Computed values

Compound & Symmetry & Method & Result \\
\hline
Sr2BiFeO6 & P2_1/c & r²SCAN+U & main component Vzz of the EFG tensor at Sr -4.44 ×10²¹ V/m²; quadrupole asymmetry parameter for strontium 0.72; Sr quadrupolar coupling constant CQ (absolute value) 32.8 MHz; highest Sr NQR frequency 5.23 MHz; main component Vzz of the EFG tensor at Bi 2.21 ×10²¹ V/m²; quadrupole asymmetry parameter for bismuth 0.30 \\
RhBi4Te & C2/c & r²SCAN+rVV10 & main component Vzz of the EFG tensor at Rh -1.37 ×10²¹ V/m²; quadrupole asymmetry parameter for rhodium 0.04; main component Vzz of the EFG tensor at Te -32.0 ×10²¹ V/m²; quadrupole asymmetry parameter for tellurium 0.65 \\
CuZnSeS & R3m & r2SCAN & main component Vzz of the EFG tensor at Cu -1.35 ×10²¹ V/m²; quadrupole asymmetry parameter for copper 0.00; Cu quadrupolar coupling constant CQ (absolute value) 7.18 MHz; highest Cu NQR frequency 3.59 MHz; main component Vzz of the EFG tensor at Zn -0.87 ×10²¹ V/m²; quadrupole asymmetry parameter for zinc 0.00 \\
Tl2SrNb2O7 & C2/m & r²SCAN+rVV10 & main component Vzz of the EFG tensor at Nb -8.23 ×10²¹ V/m²; quadrupole asymmetry parameter for niobium 0.15; Nb quadrupolar coupling constant CQ (absolute value) 63.7 MHz; highest Nb NQR frequency 10.6 MHz \\